| crystal | case | functional | remark | closest bonding distance of adsorbate N to surface Ga [Å] | maximum change in N–H bond length upon adsorption [Å] |
|---|---|---|---|---|---|
| NH2 adsorbed on bare β-Ga2O3(010) | coverage 0.73 per nm², intact | r2SCAN+rVV10 | the gap nearly closes, so it's sensitive to the cell and method; the surface is metastable, as it has a lower form | 1.98 | -0.010 |